## trigonal Mg2HgZnTe4 (space group P3m1, No. 156), (11-20) facet, 11.2 Å thick film
HSE06 hybrid DFT results
calculated smallest direct gap: 2.186 eV